Calculated properties

Task: estimate the LDA result for tetragonal SrMnCoAs₂ (space group I-4m2) (-1.6% (001) biaxial strain).
Answer: magnetic moment 0.26 Bohr magnetons per atom

Task: estimate the PBE result for orthorhombic TaTi₃Si₄ (space group Pmmm) (ε_[100] = +0.8%, uniaxial).
Answer: density of states N(E) averaged over approximately E_F ± 0.2 eV 0.585 states/eV per atom

Q: What does PBEsol give for orthorhombic Ca₂Si?
A: The lowest zone-center optical phonon frequency (negative if imaginary) is 94.73 cm⁻¹.

Task: estimate the PBE+D3(BJ) result for nevskite (BiSe) (space group P-3m1) (-0.8% (0001) biaxial strain).
Answer: perpendicular strain ε_⊥ along the (0001) normal 0.905 %

Q: What does PBE give for α-LiAlO₂ (ε_[0001] = -0.5%, uniaxial)?
A: The total energy per atom referenced to zero strain is 0.230 meV atom⁻¹ and the uniaxial tensile stress (negative in compression) is -1.259 GPa.

Task: estimate the PBEsol result for niningerite (MgS).
Answer: low-frequency dielectric constant 14.5
In the lab, it shows a static permittivity of 11 (rock salt).

Q: What does LDA give for monoclinic Ag₃SiP₇ (space group P2₁/m)?
A: The mean atomic volume is 17.9 Å3/atom.

Task: estimate the PBE result for tetragonal TaNbN₂ (space group P4/mmm).
Answer: ΔE_f -0.93 eV per atom

Q: What does MACE-MPA-0 (machine-learned potential) give for BaSc2TiO6 (space group R32)?
A: The ΔE_f is -3.16 eV per atom.

Q: What does PBEsol give for rhombohedral ScGaO₃ (space group R32)?
A: The computed energy gap is 3.84 eV.

Task: estimate the LDA result for rhombohedral LiMn₄O₈ (space group R-3m) (remark: doubtful).
Answer: density of states N(E) averaged over approximately E_F ± 0.4 eV 0.320 states/eV per atom and spin polarization around the Fermi energy -97.52 %

Q: What does PBEsol give for orthorhombic Ti₂N₂O (space group Cmc2₁)?
A: The density is 2.863 g/cm3, the mean nearest-neighbour distance is 1.840 angstrom, the unit-cell edge length a is 10.01 angstrom, the unit cell dimension b is 5.978 angstrom, the unit cell dimension c is 5.421 angstrom and the mean Ti-site bond distance (CN = 4) is 1.877 angstrom.

Q: What does PBE+D3(BJ) give for trigonal VMoS₂Se₂ (space group P3m1) (+1.5% biaxial strain parallel to (0001), zero out-of-plane strain)?
A: The magnetic moment is 0.13 Bohr magnetons per atom.

Q: What does PET-OMAD-S+D3(BJ) (machine-learned potential) give for Ga4Se3S (space group P3m1) (-1.5% biaxial strain in the (0001) plane)?
A: The mean atomic volume is 21.7 Å3/atom.

Q: What does PBE+D3(BJ) give for hexagonal TiMoSe₄ (space group P-6m2) (ε_[0001] = +1.5%, uniaxial)?
A: The mean atomic volume is 20.6 Å3/atom.

Q: What does PBE give for Cu3Au-type PtCu₃?
A: The density of states N(E) averaged over approximately E_F ± 0.2 eV is 0.446 states/eV per atom.

Q: What does PBEsol give for monoclinic NiFe (space group C2/m) (ε_[001] = +1.6%, uniaxial)?
A: The density of states N(E) averaged over approximately E_F ± 0.2 eV is 0.887 states/eV per atom, the Fermi-surface average of v_F is 3.017 10⁵ m/s, the spin polarization around the Fermi energy is -60.84 % and the maximum atom-resolved spin moment is 2.609 μ_B.
Experiment gives unstrained Fe0.5Ni0.5 (alloy, Fm-3m) an ordered moment of 2.6 μB (for Fe, neutron diffraction and magnetometry).

Task: estimate the r2SCAN result for orthorhombic Sc₃GaAl₂N₆ (space group Amm2) (-1.2% (100) biaxial strain).
Answer: unit-cell edge length a 4.475 angstrom, unit cell dimension b 3.423 angstrom, unit cell dimension c 18.32 angstrom, density 4.054 g/cm3, mean nearest-neighbour distance 1.953 angstrom and shortest Sc–neighbor distance in the first coordination shell 2.026 angstrom

Task: estimate the revPBE result for cubic Fe (space group Fm-3m) (remark: doubtful).
Answer: elastic constant C44 231.8 GPa, isotropic Poisson ratio (VRH) 0.246, isotropic aggregate V_P 7.420 km/s, polycrystalline shear wave velocity 4.304 km/s and elastic-constant Debye temperature T_D 651.6 K
Measurements on Fe (Im-3m) find a longitudinal speed of sound of 5950 m/s, or 5.95 km/s (polycrystal, electrolytic) and a Debye temperature of 453 K (calorimetric, heat capacity Debye fit). Measurements on Fe (phase not stated) find a transverse speed of sound of 3240 m/s (Armco iron (commercially pure)). Measurements on Fe (α, Im-3m) find a Poisson's ratio of 0.28 (293 K).

Q: What does PBEsol give for cubic NaTl (space group Fd-3m) (+3% (110) biaxial strain)?
A: The density of states N(E) averaged over approximately E_F ± 0.2 eV is 0.447 states/eV per atom and the Fermi-surface average of v_F is 6.257 10⁵ m/s.

Task: estimate the PET-OMat-S (machine-learned potential) result for MgCd5S6 (space group P3m1).
Answer: mean atomic volume 25.7 Å3/atom

Task: estimate the PBEsol result for gamma-CuBr (space group F-43m) (+1% (111) biaxial strain).
Answer: computed lowest direct band-gap energy E_dir 0.393 eV
In experiments on unstrained CuBr (zinc blende, F-43m), the band gap is 3.05 eV (298 K).

Task: estimate the PBEsol result for tetragonal ScGa₂AlO₆ (space group P4/mmm) (under 9 GPa pressure).
Answer: density of states N(E) averaged over approximately E_F ± 0.2 eV 0.548 states/eV per atom

Task: estimate the PBEsol result for monoclinic HfMo₂Cr (space group P2/m).
Answer: computed energy gap 0.00 eV

Q: What does PBE give for trigonal HgSbSe₂ (space group P3m1)?
A: The mean atomic volume is 35.2 Å3/atom.

Q: What does PBEsol give for Cu2SeTe (space group P-6m2) (+1.6% uniaxial strain along [0001])?
A: The unit-cell edge length a is 3.975 angstrom, the unit cell dimension c is 5.309 angstrom, the density is 7.628 g/cm3, the mean nearest-neighbour distance is 2.598 angstrom, the shortest Te–neighbor distance in the first coordination shell is 2.679 angstrom and the longest Te–X distance (X = first-shell neighbor) is 2.679 angstrom.

Task: estimate the LDA result for rhombohedral Sb₂SSeTe (space group R3m) (+1.5% biaxial strain parallel to (0001), zero out-of-plane strain).
Answer: computed energy gap 0.44 eV

Q: What does CHGNet 0.3.0 (machine-learned potential) give for monoclinic ScTaPb₂Ge₂ (space group C2) (+3% (100) biaxial strain)?
A: The total energy per atom referenced to zero strain is 11.70 meV atom⁻¹ and the half-trace of the in-plane stress tensor (compression negative) is 2.621 GPa.

Task: estimate the HSEsol result for CsSb2Se4 (space group P-1) (+1% biaxial strain in the (001) plane).
Answer: computed lowest direct band-gap energy E_dir 1.780 eV

Task: estimate the PBE+D3(BJ) result for monoclinic Zr₂TiMoSe₈ (space group P2/m) (uniaxially strained by -4.5% along [010], zero transverse strain).
Answer: mean nearest-neighbour distance 2.571 angstrom, shortest Se–neighbor distance in the first coordination shell 2.530 angstrom and longest Se–X distance (X = first-shell neighbor) 2.667 angstrom

Task: estimate the PBEsol result for orthorhombic TaNbW₂C₂N₂ (space group Pmm2) (+4.5% biaxial strain parallel to (001), zero out-of-plane strain).
Answer: density of states N(E) averaged over approximately E_F ± 0.2 eV 0.092 states/eV per atom, total energy per atom referenced to zero strain 112.6 meV atom⁻¹ and half-trace of the in-plane stress tensor (compression negative) 34.75 GPa

Q: What does PBE give for orthorhombic Ca₂Mn₃Ge₂ (space group Pmma)?
A: The magnetic moment is 0.00 Bohr magnetons per atom.